DFT results

Q: What does r2SCAN+rVV10 give for the Ni₂Cu₃ (100) surface [C2/m, no. 12] (3.6 Å film)?
A: The work function Φ is 4.78 eV.

Task: estimate the DFT-LDA result for the Al (001) surface [Fm-3m, no. 225] (4.0 Å film).
Answer: work function Φ 4.60 eV
Experiment gives it a work function of 4.41 eV (fcc, (001) face).

Task: estimate the GGA-PBE result for the TiMo (001) surface [P2₁/m, no. 11] (15.2 Å film).
Answer: work function Φ 3.41 eV

Task: estimate the HSE06 hybrid DFT result for the Zr₂IrAuSn₂ (11-20) surface [R3m, no. 160] (6.8 Å film).
Answer: work function Φ 4.38 eV

Q: What does GGA-PBEsol give for the TaSiC₂ (11-20) surface [P6₃mc, no. 186] (4.8 Å film)?
A: The work function Φ is 4.27 eV.

Q: What does GGA-PBEsol give for the HfZrN₂ (11-20) surface [P-6m2, no. 187] (7.9 Å film)?
A: The work function Φ is 3.90 eV.

Task: estimate the MS2 result for a freestanding sheet of TiSSe [P3m1, no. 156] (3 layers).
Answer: work function Φ 5.48 eV

Task: estimate the GGA-PBE result for a thin film exposing the (10-10) face of NaHg₂ (about 14 Å thick, with In for the outermost Hg).
Answer: work function Φ 3.83 eV